{"compound": "RhCo8", "space_group": "I4/mmm, no. 139", "method": "HSE", "computed energy band gap [eV]": 0.00}
{"compound": "Mg2In3", "space_group": "R-3m, no. 166", "system": "(10-11) surface plane, slab thickness = 11.5 Å", "method": "HISS", "computed energy band gap [eV]": 0.00}
{"compound": "TaRhCuGa", "space_group": "F-43m, no. 216", "system": "(110) surface plane, slab thickness = 10.8 Å", "method": "WC", "computed energy band gap [eV]": 0.00}
{"compound": "TiWCoNi", "space_group": "Pmmm, no. 47", "method": "r²SCAN", "computed energy band gap [eV]": 0.00}
{"compound": "MoN2", "space_group": "P-6m2, no. 187", "system": "(11-20) surface plane, slab thickness = 8.7 Å", "method": "DFT-LDA", "computed energy band gap [eV]": 0.00}
{"compound": "SrCuNiF6", "space_group": "C2, no. 5", "system": "(100) surface plane, slab thickness = 5.4 Å", "method": "HSE", "remark": "doubtful: two programs disagree under PBEsol", "computed energy band gap [eV]": 4.50}
{"compound": "GeI2", "space_group": "P-3m1, no. 164", "system": "two-dimensional crystal, 4L", "method": "HSE12s", "computed energy band gap [eV]": 2.61}
{"compound": "D019 Fe3Ge", "space_group": "P63/mmc", "system": "(10-10) surface, 13.1 Å film", "method": "r²SCAN", "computed energy band gap [eV]": 0.00}
{"compound": "CoPt", "space_group": "I41/amd, no. 141", "system": "(110) surface plane, slab thickness = 9.2 Å", "method": "HSE", "computed energy band gap [eV]": 0.00, "measured": "bulk CoPt (phase not stated): band gap = 0 eV (metallic, no gap)"}
{"compound": "Mg2Pd4Sn3", "system": "thin film exposing the (001) face, ~9 Å thick ({0001} of the parent hexagonal lattice), outermost Sn replaced by Pb", "method": "HSE", "computed energy band gap [eV]": 0.00}
{"compound": "MnRhTe", "space_group": "F-43m, no. 216", "method": "GGA-PBEsol", "computed energy band gap [eV]": 0.00}
{"compound": "Ge2SeTe", "space_group": "Cm", "method": "HSE", "computed energy band gap [eV]": 0.78}